With MN15-L, we obtain for MgAgVO4 (I-4) a hole eff. mass (directional harmonic avg.) of 2.163 m_e. Calculations on CdSnZn2Te4 (I-4) with GGA-PBEsol yield a hole eff. mass (directional harmonic avg.) of 0.465 m_e. Calculations on CdScAsSe (R3m) with TPSS (remark: doubtful) yield a hole eff. mass (directional harmonic avg.) of 1.722 m_e. With GGA-PBEsol, we obtain for SnGeSi2O8 (Cmmm) a hole eff. mass (directional harmonic avg.) of 1.321 m_e, a GH of 145.2 GPa, a Young's modulus (Voigt–Reuss–Hill average) of 364.9 GPa, a ν_VRH of 0.257 and a speed of sound (longitudinal, polycrystalline) of 8.901 km s⁻¹. Calculations on Sn3S2Se4 (Cm) with vdW-DF-C09 yield a hole eff. mass (directional harmonic avg.) of 0.456 m_e. With r2SCAN meta-GGA, we obtain for Ga5Al2P4As3 (R3m) a hole eff. mass (directional harmonic avg.) of 0.235 m_e. Calculations on zinc indium selenide (P-42m) with DFT-LDA yield a hole eff. mass (directional harmonic avg.) of 0.242 m_e, a GH of 21.92 GPa, a Young's modulus (Voigt–Reuss–Hill average) of 57.01 GPa, a stiffness matrix element C11 of 64.48 GPa and a stiffness matrix element C12 of 37.49 GPa. With r2SCAN meta-GGA, we obtain for ordered CuIn0.5Ga0.5S2 (I-42m) a hole eff. mass (directional harmonic avg.) of 0.358 m_e. Calculations on Zn6HfO8 (Fm-3m) with GGA-PBEsol yield a hole eff. mass (directional harmonic avg.) of 0.849 m_e, a GH of 55.72 GPa, a Young's modulus (Voigt–Reuss–Hill average) of 148.8 GPa, a stiffness matrix element C11 of 201.9 GPa and a stiffness matrix element C12 of 125.0 GPa. With TASK, we obtain for Ti3Pt3Ge2Si (I-4m2) a hole eff. mass (directional harmonic avg.) of 0.597 m_e. With r²SCAN+rVV10, we obtain for Cs2KIrH6 (Fm-3m) (remark: doubtful) a hole eff. mass (directional harmonic avg.) of 7.653 m_e. Calculations on Pt2Si2S3O3 (Cm) with r²SCAN+rVV10 yield a hole eff. mass (directional harmonic avg.) of 1.027 m_e and a maximum phonon frequency at Γ (simulation cell) of 951.7 1/cm. Calculations on lithium zinc phosphate (I-4) with GGA-PBEsol yield a hole eff. mass (directional harmonic avg.) of 2.752 m_e, a GH of 28.54 GPa, a Young's modulus (Voigt–Reuss–Hill average) of 74.94 GPa, a stiffness matrix element C11 of 94.68 GPa and a stiffness matrix element C12 of 41.46 GPa. With AK13, we obtain for SbGa3Se4TeS (Cm) (remark: doubtful) a hole eff. mass (directional harmonic avg.) of 1.550 m_e. Calculations on SrCd3S4 (P4/mmm) with r2SCAN meta-GGA yield a hole eff. mass (directional harmonic avg.) of 0.687 m_e. Calculations on MgZn5Se4Te2 (P31m) with GGA-PBEsol yield a hole eff. mass (directional harmonic avg.) of 0.265 m_e, a GH of 23.30 GPa, a Young's modulus (Voigt–Reuss–Hill average) of 61.39 GPa, a stiffness matrix element C11 of 89.44 GPa and a stiffness matrix element C12 of 43.17 GPa. With BEEF-vdW, we obtain for titanium orthosilicate (P2/c) a hole eff. mass (directional harmonic avg.) of 1.695 m_e. With r2SCAN meta-GGA, we obtain for ZnHfS2O (Cc) a hole eff. mass (directional harmonic avg.) of 0.583 m_e and a maximum phonon frequency at Γ (simulation cell) of 672.0 1/cm. Calculations on Na2LiIrBr6 (P-3m1) with GGA-PBEsol yield a hole eff. mass (directional harmonic avg.) of 1.918 m_e. With r2SCAN meta-GGA, we obtain for HfSn2S5Se (Cm) (remark: doubtful) a hole eff. mass (directional harmonic avg.) of 0.402 m_e. Calculations on Cs2GeCl2I2 (I4/mmm) with r2SCAN meta-GGA yield a hole eff. mass (directional harmonic avg.) of 0.383 m_e. Calculations on AgIn2BiI6 (R3) with r2SCAN meta-GGA yield a hole eff. mass (directional harmonic avg.) of 1.099 m_e. With r2SCAN meta-GGA, we obtain for TiAuIn (F-43m) a hole eff. mass (directional harmonic avg.) of 0.933 m_e, a GH of 46.32 GPa, a Young's modulus (Voigt–Reuss–Hill average) of 122.9 GPa, a stiffness matrix element C11 of 163.6 GPa and a stiffness matrix element C12 of 95.81 GPa. Calculations on In3SiCN3 (Pm) with GGA-PBEsol yield a hole eff. mass (directional harmonic avg.) of 0.306 m_e, a GH of 74.47 GPa, a Young's modulus (Voigt–Reuss–Hill average) of 192.4 GPa, a ν_VRH of 0.292 and a HV (empirical estimate) of 11.24 GPa. Calculations on Ba2AuP (R3m) with GGA-PBEsol (remark: doubtful) yield a hole eff. mass (directional harmonic avg.) of 1.931 m_e. With TM, we obtain for PbCaS2 (R-3m) a hole eff. mass (directional harmonic avg.) of 0.348 m_e. With GGA-PBEsol, we obtain for Na2MgZrSe4 (P2/m) a hole eff. mass (directional harmonic avg.) of 0.399 m_e, a GH of 26.32 GPa, a Young's modulus (Voigt–Reuss–Hill average) of 65.86 GPa, a ν_VRH of 0.251 and a speed of sound (longitudinal, polycrystalline) of 4.253 km s⁻¹. With GGA-PBEsol, we obtain for PbZn3Se2Te2 (R3m) a hole eff. mass (directional harmonic avg.) of 0.374 m_e. Calculations on LiZnSO4F (C2/c) with GGA-PBEsol yield a hole eff. mass (directional harmonic avg.) of 1.986 m_e. Calculations on ordered Ca2Mg0.5Zn0.5O3 (C2/m) with GGA-PBEsol (remark: doubtful) yield a hole eff. mass (directional harmonic avg.) of 1.438 m_e. With WC, we obtain for NaCd2GaO4 (I-42m) (remark: doubtful: it relaxed to a cell whose proportions differ from the given one's by over 8%) a hole eff. mass (directional harmonic avg.) of 0.544 m_e, a GH of 19.21 GPa, a Young's modulus (Voigt–Reuss–Hill average) of 52.71 GPa, a stiffness matrix element C11 of 148.4 GPa, a stiffness matrix element C12 of 77.68 GPa and a stiffness matrix element C13 of 78.08 GPa. With GGA-PBEsol, we obtain for K2AcLaSe4 (P2/m) a hole eff. mass (directional harmonic avg.) of 0.587 m_e, a GH of 19.55 GPa, a Young's modulus (Voigt–Reuss–Hill average) of 48.94 GPa, a ν_VRH of 0.252 and a speed of sound (longitudinal, polycrystalline) of 3.479 km s⁻¹.